r2SCAN + transition-state theory with a kT/h prefactor gives silicon dangling bond with two Si neighbors and one O neighbor, near the interface between Si(001) and SiO2 (1.2 Å into the Si from interface 1, total charge 0, reaction: Si-H + NH3 → Si-NH2 + H2) (remark: one path at one site in one model; not checked against measurements) a log10(k_f/s⁻¹) with zero-point energy correction at 125 °C of 4.8, a log10(k_f/s⁻¹) with zero-point energy correction at 400 °C of 8.3, a log10 k_−1 (k_−1 in s⁻¹, reverse step, ZPE-corrected) at 125 °C of 1.3 and a log10 k_−1 (k_−1 in s⁻¹, reverse step, ZPE-corrected) at 400 °C of 6.3. r2SCAN gives an In atom (with a share of the trapped electrons; neighbours O at 2.12, 2.12, 2.13 and 2.16 Å; nearest metal Ga at 3.07 Å; 2.04 Å from the defect) at an O vacancy (charge 0; the missing O was bonded to 2 In and 2 Ga; nearest metals Ga at 1.6 Å, In at 2.0 Å, In at 2.2 Å, Ga at 2.2 Å and Zn at 3.5 Å) in amorphous mixed oxide of indium, gallium and zinc in the atomic proportions 2:3:1 (remark: such values missed their lab check, which had only other elements; a learned potential made the glass) a C_Q (e²qQ/h) of ¹¹⁵In of -161 MHz and a quadrupolar asymmetry parameter η_Q of 0.58. r2SCAN+rVV10 predicts that a free-standing TiO2(001) thin film (rutile, P42/mnm, 10 cation layers) (p(2×2), 2 × (3 O → 2 N) per face per 84 Å² cell) (remark: not checked against measurements) has a relaxation of the metal-layer spacing d_1,2 compared with the bulk crystal (first layer on the side with the higher vacuum energy level) of 15.9 %, a relaxation of the metal-layer spacing d_2,3 compared with the bulk crystal (first layer on the side with the higher vacuum energy level) of -12.2 %, a relaxation of the metal-layer spacing d_3,4 compared with the bulk crystal (first layer on the side with the higher vacuum energy level) of 9.3 %, a relaxation of the metal-layer spacing d_4,5 compared with the bulk crystal (first layer on the side with the higher vacuum energy level) of -6.2 %, a relaxation of the metal-layer spacing d_5,6 compared with the bulk crystal (first layer on the side with the higher vacuum energy level) of 4.4 % and a relaxation of the metal-layer spacing d_6,7 compared with the bulk crystal (first layer on the side with the higher vacuum energy level) of -0.7 %. r2SCAN+rVV10 predicts that HBr adsorbed on silicon (100)-(2×1) terminated with one Br per dimer atom (molecular adsorption, coverage 0.85 nm⁻²) has a total Bader charge summed over the adsorbate atoms, net of nuclear charge of 0.00 e and an adsorption-induced vacuum level shift of 0.21 eV. r2SCAN+rVV10 gives (0001)-oriented wurtzite Ga0.67Sc0.33N between short-circuited aluminum-terminated IrAl(001) electrodes (8 cation planes thick, ordered alloy with zigzag chains of the rarer cation, CsCl-type IrAl strained to fit the film, abrupt single-domain model, at the interface that the polarization points toward) (remark: not checked against measurements) an interfacial Ga–Al contact density (Ga in the film, Al in the electrode) of 7.0 per nm², a minimum distance between Ga in the film and Al in the electrode of 2.58 Å, an average Ga(film)–Al(electrode) contact distance of 2.66 Å, an interfacial Sc–Al contact density (Sc in the film, Al in the electrode) of 4.7 per nm², a minimum distance between Sc in the film and Al in the electrode of 2.96 Å and an average Sc(film)–Al(electrode) contact distance of 3.13 Å. DD-PBE0 on r2SCAN geometries gives an excess Co atom in non-crystalline ZrO2 (charge state +2, E_F at midgap, averaged over the lowest-energy site of each cell) (remark: not checked against measurements; a learned potential made the glass) a solution energy relative to a free cobalt atom of -4.89 eV. r2SCAN+rVV10//rev-vdW-DF2 gives the reaction HCOOH* → COOH* + H* on Ru(0001) precovered with 3.1 Me-amd per nm² (1.59 nm² cell, Me-amd: N,N'-dimethylacetamidinate) (remark: not checked against measurements) a ΔE_r (each adsorbed species calculated separately) of -1.12 eV. HSE06-D3(BJ)//r2SCAN+rVV10 predicts that the reaction O-H* + B(OiPr)3 → O-B(OiPr)2* + iPrOH (first ligand exchange) on hydroxylated α-Al2O3(0001), with 15.3 bridging OH per nm² (periodic cell with a 1.37 nm² cross section) has a computed thin-slab E_g including surface states prior to reaction of 5.65 eV, a pre-reaction HOMO level of the slab relative to E_vac of -6.32 eV, a slab LUMO energy relative to vacuum before the reaction step of -0.67 eV, a computed final-state band gap E_g of the thin slab (with surface states, without any gas-phase product) of 5.43 eV, a vacuum-aligned highest occupied eigenvalue of the slab in the final state without any gas-phase product of -6.06 eV and an E_LUMO of the reacted slab vs. vacuum (any gas-phase product removed) of -0.63 eV. r2SCAN ΔSCF on r2SCAN+rVV10 geometries gives a surface Si atom (bonded to O and 2 C, and to C of the adsorbate; 1.3 Å below the adsorbate-free surface's top heavy atom) beside reacted NiCp2 (turned into C11H13Ni (with CH3 from the slab, on Si)) on α-cristobalite SiO2(101) with 2.4 OSiMe3 and 2.4 OH per nm² (coverage 0.61 per nm²) (remark: its lab check passed, but had no case like this; one of several forms of this termination; other products may be lower) a Si 2p3/2 binding energy (referenced to the vacuum level of the adsorbate-free surface, calibrated to one measured line) of 105.36 eV, a Si 2p3/2 binding energy shift relative to the substrate peak of -2.48 eV, a Si 2p3/2 core-level shift excluding final-state screening, relative to the same line of the substrate of -1.93 eV and a final-state component of the Si 2p3/2 CLS (referenced to the substrate line) of -0.55 eV. r2SCAN+rVV10 gives a Pca2_1 ZrO2 (111) slab in vacuum (5 cation layers) (top and bottom surfaces each with 2 adsorbed H2O per 46 Å² cell, polar direction c) (remark: not checked against measurements; it may have no barrier to the lower form; sensitive to the arrangement of H; only metastable) an E_vac(P+ face) − E_vac(P− face) of -1.03 eV and a shift in bulk-based ionization potential from the bare-slab value (averaged over both surfaces) of -0.39 eV. r2SCAN+rVV10 predicts that one scandium atom on free-standing monolayer 1H-MoTe2 with one molybdenum vacancy (remark: this method missed its lab check) has a binding energy at the most stable site, relative to the free atom (positive = bound) of 8.85 eV, a saddle-point energy for passing through, measured from the free-atom limit of -4.32 eV, an E_f at the lowest-energy site (μ_Sc = bulk Sc) of -4.65 eV, a transition-state energy for passing through the sheet, relative to bulk Sc of -0.12 eV, an energy relative to an adatom on the pristine sheet at its deepest site of -6.99 eV and an energy relative to an adatom on the pristine sheet at the transition state for passing through of -2.46 eV. rev-vdW-DF2 gives the band of the antisymmetric deformation of CH3 bonded to In and Mo (the lower in wavenumber of 2 such; one mode per cell) at the reacting site after the step InMe3 → InMe2* + Me* on adsorbate-free Mo(110) (lateral cell size 1.1 nm²) (remark: not checked against measurements; the product may have lower forms) an out-of-plane IR intensity per cell of 0.1 km/mol. LDA predicts that TiO2 (anatase, 16 f.u.) with Ti partially replaced by 1 Ga and 1 Sb (stress-free Pm cell, most stable ordering found, in the frame of the ideal anatase cell with a ≤ b) (remark: not checked against measurements; includes local shifts around the defects) has an avg. Ti polar shift ∥ a of 0.000 Å, an avg. Ti polar shift ∥ b of 0.005 Å, a site-averaged Ti polar displacement δ_c of 0.008 Å and an ionic polarisation (point-charge model, formal valences) of 0.9 μC/cm2. DD-r2SCAN gives a silicon substitutional on hafnium complexed with a tantalum substitutional on hafnium in polar orthorhombic HfO2 (space group Pca21) (ground-state configuration in each charge state) (remark: the supercell may bias an open shell's anisotropy; not checked against measurements) a minimum principal component of the elastic dipole tensor, charge state -2, Fermi level at the valence band maximum (positive for expansion) of 3.4 eV, a second-largest principal value of the elastic dipole tensor P_ij at q = -2 with the Fermi level at the valence band edge (positive sign for expansion) of 8.8 eV and a highest elastic dipole principal value for the defect with charge -2, Fermi level at the top of the valence band (expansion positive) of 16.3 eV. DD-RSH-CAM gives the tantalum interstitial in ordered In0.25Al0.75P (space group P-43m) (chemically ordered alloy) (remark: a lower state may be missing; spin-orbit coupling matters here, and is left out; less sure for a partly filled d or f shell; this method missed its lab check) a double donor level (+2/+1) above E_v of 1.38 eV, a double donor level (+2/+1) below E_c of 1.17 eV, a donor level (+1/0) above E_v of 1.90 eV, a donor level (+1/0) below E_c of 0.65 eV, an acceptor level (0/−1) above E_v of 2.39 eV and an acceptor level (0/−1) below E_c of 0.16 eV. ωB97M-V/SMD//B3LYP-D4 predicts that the Si-N cleavage reaction in silicon nitride wet etching by aqueous OH⁻ (model cluster SiF3-NHSiF3) (explicit solvation by 3 further H2O, 1 mol dm⁻³ etchant, by an associative mechanism) (remark: this method missed its lab check) has an electronic energy of the reactant complex relative to the isolated reactants of -110.3 kJ mol⁻¹, a TS1 electronic energy relative to infinitely separated reactants (Si-O bond forming, 2 H transfers) of -65.2 kJ mol⁻¹, a ΔE_elec of the first intermediate (adduct) vs. separated reactants of -184.2 kJ mol⁻¹, an E_el(TS2, Si–O forming) − E_el(separated reactants) of -147.1 kJ mol⁻¹, an electronic energy of the second reaction intermediate (adduct) measured from the reactants at infinite separation of -151.9 kJ mol⁻¹ and an electronic energy of the third transition state relative to the separated reactants, Si-N breaks and 2 H transfers of -103.4 kJ mol⁻¹. HSE06 predicts that an O atom (bonded to 3 Hf at 2.03 to 2.18 Å; 3.8 Å from the defect's centre; 3.9 Å into the amorphous HfO2 from the interface) at an O vacancy (charge -2; 0.5 Å into the amorphous HfO2 from the interface) in a stack of all-amorphous HfO2-on-Al2O3 stack (remark: one small model of the interface; includes a wider rearrangement of the stack) has an O IAO charge (ground state) of -0.77 e. RPBE//rev-vdW-DF2 gives C5H6(ad) → C5H5(ad) + H(ad) on the (100) facet of Ir a barrier height from the adsorbed reactant to the transition state of 0.40 eV and a transition-state level on the energy profile, with the gas-phase reactant as zero of -1.20 eV. r2SCAN+rVV10 predicts that the reaction O-H* + AlCl3 → O-AlCl2* + HCl (first ligand exchange) on hydroxylated wz-ZnO(10-10) surface bearing 3.0 terminal and 3.0 bridging OH plus 3.0 H2O per nm² (1.34 nm² slab cell) (remark: not checked against measurements; other bonds change too) has a pre-reaction adsorption energy, negative when bound of -2.71 eV, a reaction energy ΔE, separated reactants → separated products of -1.81 eV, an E_rxn with the gaseous product still adsorbed, relative to the separated reactants of -2.15 eV and a ΔE_des of the gaseous product of 0.34 eV. r2SCAN gives a Ga atom (neighbours O at 1.80, 1.84, 1.84 and 1.89 Å; nearest metal Zn at 2.99 Å) in amorphous mixed oxide of indium, gallium and zinc in the atomic proportions 2:1:2 (quenched, defect-free, sample ID 6) (remark: not checked against measurements; a learned potential made the glass) an initial-state gallium 1s core-electron binding energy minus its mean value in the film without defects of -0.02 eV. r2SCAN gives an O atom (bonded to 1 In and 2 Ga; 3.79 Å from the defect) at an O vacancy with one H 3.4 Å away (charge +1; as H on metal; the missing O was bonded to 1 In and 3 Ga; the metals nearest to the vacant site are Ga at 1.8 Å, Ga at 2.0 Å, Ga at 2.2 Å, In at 2.7 Å and Ga at 3.3 Å) in amorphous In-Ga mixed oxide with a molar In-to-Ga ratio of 1:2 (remark: not checked against measurements; a learned potential made the glass; without the cell's charged background, about 0.2 eV higher per unit of positive charge; with the core hole its sign may differ) an initial-state oxygen 1s core-electron binding energy minus its mean value in the film without defects of -0.26 eV and an initial-state chemical shift of the O 1s XPS binding energy from the same atom's defect-free value of 0.03 eV. harmonic transition-state theory on RPBE//rev-vdW-DF2 gives HCOOH* decomposition to COOH* + H* over Rh(211) in the presence of coadsorbed ethylcyclopentadienyl (EtCp) at 1.7 nm⁻² (simulation cell of 1.78 nm² in the surface plane) (remark: any barrier to entering the layer is left out) a log10(s_r) at 300 °C, with s_r the reactive sticking coefficient without blocking by the layer of -3.1. ωB97M-V//r2SCAN+rVV10 predicts that the ligand transfer O* + SOF2 → O-SOF* + F*, which hands F to a top In atom (originally bonded to 5 O) on In2O3 (bixbyite), (111) surface, no adsorbates (lateral cell area of 1.78 nm²) (remark: not checked against measurements; a halogen has also taken the site of a surface O) has an E_rxn at the lowest-energy site found, separated reactants → product of -2.31 eV. r2SCAN gives cleavage on the (111) plane of SrF2 (space group Fm-3m) (fluorite-type structure, cut between atomic planes 1.67 Å apart, with F outermost on both sides) a surface broken bond density D_b of 34.5 per nm² and a longitudinal modulus along the plane normal of 118 GPa.